Calculated properties

Sr2(SeO4)F2 in C2/c / DFT (r2SCAN) / atomic volume: 14.5 A^3/atom
FeAs4 in C2/c / DFT (r2SCAN) / atomic volume: 18.1 A^3/atom
Pd4Pt5Cu2 in C2/m, monoclinic / DFT (r2SCAN) / atomic volume: 14.5 A^3/atom
CsBiCo2Cl8 in R-3, rhombohedral / r2SCAN+U+rVV10 / atomic volume: 27.6 A^3/atom